Computed values

TlHBr₂ (I4/mcm, tetragonal) by SG4 => atomic volume 27.1 Å^3/atom
SrFe2O4 (Imma) by rigid-ion Morse (force field) (remark: doubtful: it relaxed to a cell whose proportions differ from the given one's by over 8%; without LO-TO splitting) => highest Γ-point phonon frequency 760 cm⁻¹
C2H8IN (C2/m) by N12 (remark: doubtful) => hole effective mass m_h* harmonically averaged over directions 1.904 m₀
ordered ZnS₀.₅Se₀.₅ (I4̄2d, tetragonal) by DFT (PBEsol) => atomic volume 20.8 Å^3/atom
Mg₃LuAl₂N₃O₃ (C2/m, monoclinic) by HISS (remark: doubtful) => conduction-band effective mass 0.32 m₀
Cu₂CdPbS₃Te (Cm, monoclinic) by DFT-LDA (remark: doubtful: it includes the strain energy of another functional's geometry) => heat of formation -0.30 eV/atom
ZrPd₂NiGe₂ (P4̄m2, tetragonal) by SevenNet-l3i5 (machine-learned potential) => atomic volume 16.1 Å^3/atom
ordered Zr₁.₅Ti₁.₅Ga (P6̄m2, hexagonal) by MACE-MPA-0 (machine-learned potential) => incompressibility 120 GPa
HgTe (P4₂/mnm, tetragonal) by rMS-RPBEl (remark: doubtful: it includes the strain energy of another functional's geometry) => heat of formation -0.19 eV/atom [lab value: HgTe (F-43m): formation enthalpy = -33.9 kJ/mol, or -0.176 eV/atom (298 K)]
WTaSi₄C₆ (P3m1, trigonal) by vdW-DF2 (remark: doubtful: it includes the strain energy of another functional's geometry) => heat of formation 0.04 eV/atom
L21 ZrCo₂Al by DFT-LDA => magnetic moment per atom 0.00 μB/atom [lab value: saturation moment per atom = 0.15 μB (L2_1)]
V4FeZn (P4/mmm) by MACE-MPA-0 (machine-learned potential) => lowest optical phonon frequency at Γ (imaginary shown as negative) 97.51 cm⁻¹
nickeline (NiAs) (P63/mmc), +2.25% biaxial strain in the (0001) plane, other dimensions held by CHGNet 0.3.0 (machine-learned potential) => lowest optical phonon frequency at Γ (imaginary shown as negative) -74.05 cm⁻¹
PbCuPt2O6 (Cmmm), on the lattice of PbPdPt2O6 by hybrid DFT (HSE06) => highest spin magnetic moment among all atomic sites 0.667 μB
NbPtCu₄ (F4̄3m, cubic), +2.4% (001) biaxial strain by DFT (PBEsol) => near-Fermi-level density of states (DOS, window half-width ≈ 0.2 eV) 0.609 states/eV per atom, E(ε) − E(0) 14.42 meV per atom, half-trace of the in-plane stress tensor (compression negative) 7.399 GPa
C₁₄H₄Se₁₂ (P1̄, triclinic), in the unit cell of C₁₄H₄S₁₂ by SG4 => computed min. direct gap 0.570 eV
Ti₂TaAl₃ (Cmmm, orthorhombic), -1.2% [100] uniaxial strain by DFT (PBEsol) => spectral reflectance at 589 nm 52.14 %, n(589 nm) 3.106, extinction coefficient k at 589 nm 3.017, n(193 nm) 1.967, extinction coefficient k at 193 nm 2.776
TaOsP (Pnma, orthorhombic) by DFT (PBEsol) => atomic volume 14.0 Å^3/atom
MoPt₅ (P6̄2m, hexagonal) by DFT (PBEsol) => near-Fermi-level density of states (DOS, window half-width ≈ 0.2 eV) 1.202 states/eV per atom
Ba₆NiAu (P3̄1c, trigonal), under +2.25% shear between [11̄00] and [0001] by PET-OMAD-S (machine-learned potential) => E(ε) − E(0) 0.595 meV per atom, shear stress τ 0.193 GPa
Pb₄Ga₄GeS₁₂ (P4̄2₁c, tetragonal) by DFT (PBEsol) (remark: without LO-TO splitting) => highest Γ-point phonon frequency 399 cm⁻¹
Pt₂RuAl₄ (R3m, rhombohedral) by HISS => computed bandgap energy 0.00 eV
Dy3Zn3Si2Ge (P-62m) by MACE-MPA-0 (machine-learned potential) => elastic tensor component C44 57.43 GPa, Poisson's ratio (Hill) 0.284, longitudinal wave velocity of the polycrystalline aggregate 4.097 km s⁻¹, polycrystalline shear wave velocity 2.250 km s⁻¹, Debye temperature Θ_D from the average sound velocity 277.4 K
Rb2SBr4 (I4/mmm), +3% shear strain between [100] and [001] by DFT-LDA (remark: doubtful) => hole effective mass m_h* harmonically averaged over directions 6.740 m₀
PbAs (C2/m, monoclinic) by r2SCAN+rVV10 => mean bond length between the Pb site and its 4 nearest neighbours 2.960 Å
BaFe₂N₄O₁₄ (C2/c, monoclinic) by DFT (PBEsol) => mean bond length between the N site and its 4 nearest neighbours 1.664 Å
Sc6TeO12 (R-3) by DFT (r2SCAN) (remark: doubtful: two programs disagree under PBEsol) => extinction coefficient k at 193 nm 0.996
ZrMo2Se4Te2 (P3m1) by r2SCAN+rVV10 => near-Fermi-level density of states (DOS, window half-width ≈ 0.2 eV) 0.390 states/eV per atom
Pb₂MnNSb (P4/mmm, tetragonal), in the unit cell of Pb₂CaNSb by SCAN => near-Fermi-level density of states (DOS, window half-width ≈ 0.2 eV) 0.285 states/eV per atom, degree of spin polarisation around E_F -50.62 %, highest spin magnetic moment among all atomic sites 4.448 μB
PtAg₄In (P6̄m2, hexagonal) by DFT (PBEsol) => atomic volume 17.2 Å^3/atom
ordered Cd₀.₂₅Hg₀.₇₅S₀.₂₅Te₀.₇₅ (Amm2, orthorhombic), +1% (001) biaxial strain by DFT (r2SCAN) => longest S bond length in the first coordination shell 2.650 Å, out-of-plane strain normal to (001) -1.465 %
Fe₂IrRh₃Pt₃ (Cm, monoclinic) by DFT (PBEsol) (remark: not the ground state) => magnetic moment per atom 0.70 μB/atom